First-principles data

NbIr3 (Pm-3m), at 2 GPa
functional: r2SCAN
remark: without LO-TO splitting
top zone-centre optical mode: 172 1/cm

Ag3CuPd2Sn2 (Amm2, No. 38)
functional: SevenNet-0 (machine-learned potential)
remark: without LO-TO splitting
top zone-centre optical mode: 168 1/cm

BaVN2 (P4/nmm)
functional: HSE06
remark: without LO-TO splitting
top zone-centre optical mode: 783 1/cm

Mg5HgS2Se2Te2 (P1, No. 1)
functional: PET-OMAD-S (machine-learned potential)
remark: without LO-TO splitting
top zone-centre optical mode: 336 1/cm

Sn4SiGe3 (Pmm2), +4.5% shear strain between [001] and [100]
functional: PBEsol
remark: without LO-TO splitting
top zone-centre optical mode: 333 1/cm

Mg3Te2S (Cc), +1.5% biaxial strain in the (001) plane, other dimensions held
functional: PBEsol
remark: without LO-TO splitting
top zone-centre optical mode: 302 1/cm

Na3MnH6 (R-3, No. 148), under biaxial strain of -2.4% in the (11-20) plane
functional: HSEsol
remark: without LO-TO splitting
top zone-centre optical mode: 1829 1/cm

Ca2Y2AgAuSe2Te4 (Amm2), on the lattice of Sr2Y2AgAuSe2Te4
functional: PBEsol
remark: without LO-TO splitting
top zone-centre optical mode: 168 1/cm

AgHg2InS4 (I-42m, No. 121), ε_[001] = +3%, uniaxial
functional: PET-MAD-S 1.6 (machine-learned potential)
remark: without LO-TO splitting
top zone-centre optical mode: 297 1/cm

CaPd2Zn2 (I4/mmm, No. 139)
functional: PBEsol
remark: without LO-TO splitting
top zone-centre optical mode: 199 1/cm

Al4SiGe3P4 (Cm), -2% biaxial strain in the (001) plane
functional: PBEsol
remark: without LO-TO splitting
top zone-centre optical mode: 452 1/cm

LaLuZrGa2 (I-4m2, No. 119), P = 2 GPa
functional: r2SCAN
remark: without LO-TO splitting
top zone-centre optical mode: 219 1/cm